Computed values

| formula | space group | theory | atomic volume [Å³/atom] |
|---|---|---|---|
| MgFe2SiO6 | P-1 | PBE | 10.8 |
| GdFeC₂ | Amm2 | r2SCAN | 12.8 |
| Sr2ScVO6 | C2/m | r2SCAN | 12.2 |
| Cs₃Zn₄Sb₅O₁₈ | C2/m | r2SCAN+rVV10 | 17.7 |